Computed values

formula	space group	theory	result
AuScSnS3	Pnma	DFT (r2SCAN)	electron effective mass along a 0.29 m_0; electron effective mass along b 0.37 m_0; electron effective mass along c 2.2 m_0
Li2CaCeS4	P2/m	DFT (r2SCAN)	electron effective mass along b 9.6 m_0
RbAg(NO3)2	P21/c	DFT (r2SCAN)	electron effective mass along b 1.4 m_0; m_e* (5° from [101]) 3.2 m_0; effective mass m_n* for electrons 21° away from the a axis 6.0 m_0
Hf2ON2	P1	DFT (r2SCAN)	m_e* (7° from [011]) 0.59 m_0; m_e* (10° from [110]) 0.75 m_0; m_e* (10° from [101]) 0.87 m_0
K2BaSbH	P4/mmm	r2SCAN+rVV10	m_e* in the ab plane 0.45 m_0; electron effective mass along c 0.41 m_0
Si5H8Cl4	I-4	r2SCAN+rVV10	m_e* in the ab plane 0.62 m_0; electron effective mass along c 0.56 m_0
KMn2O4	P-1	r2SCAN+U	effective mass of electrons at an angle of 14° to the normal of the (100) plane 0.99 m_0; effective electron mass along a direction 14° from [010] 1.5 m_0
LaCoAsO6	C2	r2SCAN+U	m_e* (14° from [101]) 4.9 m_0; m_e* (11° from [10−1]) 15 m_0